Calculated properties

| crystal | case | functional | remark | segregation energy E_seg (zero: solute substituting in bulk NiSi2, negative: bound) [eV] |
|---|---|---|---|---|
| S-for-Ni substitution at the coincidence-site-lattice interface of NiSi2(111) and 3C-SiC(111), both Si-terminated | substituting for Ni 0.7 Å from the interface plane, one solute atom per 1.13 nm², matched at 9:13 surface cells, rotated by 13.9°, SiC strained by 2.9% and 2.9% | r2SCAN | not checked against measurements; an idealized interface, with no sites tried inside the SiC; the solute relaxes over 1 Å off that site | -2.07 |